Calculations on chlorine trapped by the silicon vacancy in MoSi2 (space group I4/mmm) (Cl adjacent to 5 Mo and 9 Si, including the cost of creating the vacancy, HCl as Cl source with H2 as by-product, elemental reservoir for the removed Si) with r2SCAN+rVV10 on rescaled r2SCAN geometries (remark: not checked against measurements; vacancy energies converge slowly with the cell's size in this crystal) yield a solution energy without ZPE correction of 4.52 eV and a solution energy including r2SCAN zero-point energy of 4.52 eV. Calculations on the etch step *Ta + *OH + HBr(g) → *Ta-Br + H2O(g) (HBr turning OH into H2O) on amorphous Ta2O5 with 4.7 OH per nm² (at a site with one Ta that starts bonded to O at 1.86, O at 1.90, O at 1.93, O at 1.97, O at 2.16 and O at 2.17 Å, 1.27 nm² cell) with r2SCAN+rVV10 (remark: one patch of a glass that a learned potential made; the surface is metastable, as it has a lower form) yield a highest occupied orbital energy of the initial slab on the absolute vacuum scale of -6.64 eV, a vacuum-aligned LUMO level of the starting slab of -2.91 eV, a highest occupied eigenvalue of the reacted slab, referenced to the vacuum level, with no gas-phase products present of -7.23 eV and a lowest unoccupied energy level of the slab relative to vacuum after the reaction step and removal of any gaseous product of -3.53 eV. Calculations on a vacancy–C defect pair (Vac_P–C_P) in InP (charge +1, spin 1/2, about Cs symmetry, nucleus: In with 4 P at 2.55 to 2.58 Å, 4.1 Å from the atom with the most spin) with PBEsol on HSE06 geometries (remark: this charge is never the stable one; the isotropic part lacks core polarization) yield a ¹¹⁵In isotropic hyperfine constant of 38.3 MHz and an axial component of the ¹¹⁵In hyperfine tensor, (A∥ − a_iso)/2 of 3.71 MHz. Calculations on an O atom (bonded to 1 In and 2 Ga at 1.84 to 2.12 Å) (the lower in coupling of 2 such) in amorphous In-Ga oxide (In:Ga = 1:2) (defect-free, quenched sample 4) with LAK on r2SCAN geometries (remark: such values missed their lab check; a learned potential made the glass) yield an electric quadrupole coupling constant C_Q of the O-17 nucleus of 4.46 MHz.